crystal & symmetry & system & method & electron affinity [eV] \\
\hline
NiSeO$_{3}$(110) slab & Pnma & terminated by half a layer of Se$_{2}$O$_{2}$, with O beneath, from the bulk band edges & DFT-HSE06 & 2.99 \\
Mg$_{2}$Ni$_{3}$O$_{8}$(110) slab & C2/m & O-terminated, with O and Mg beneath, from the bulk band edges & DFT-HSE06 & 5.48 \\